| Compound | Symmetry | Method | Real dielectric function ε1(633 nm) | Imaginary part of the dielectric function at 633 nm |
|---|---|---|---|---|
| MgAu2In | Fm-3m | r2SCAN | -33 | 22 |
| La3In4Ge | I4/mcm | r2SCAN | 0.24 | 16 |
| SrPt2Al3 | C2/m | r2SCAN | -12 | 13 |
| Ba2LaAl2As4 | C2/m | r2SCAN+rVV10 | 10 | 4.6 |
| Sc4Mg3In | I4/mmm | r2SCAN | -2.6 | 19 |
| Ti3IrS8 | R-3m | r2SCAN+rVV10 | 8.6 | 6.6 |
| ZrCr2CP | Cmcm | r2SCAN | 0.28 | 21 |
| Ba4Pt | Pm-3m | r2SCAN | -6.4 | 12 |
| KCuTeSe3 | P21/m | r2SCAN+rVV10 | 16 | 9.7 |
| Mg4In5Sn | P4/mmm | r2SCAN | -39 | 16 |
| MoGa12Al6 | R-3 | r2SCAN | -16 | 36 |
| AgSb2Se4 | C2/m | r2SCAN+rVV10 | 20 | 8.0 |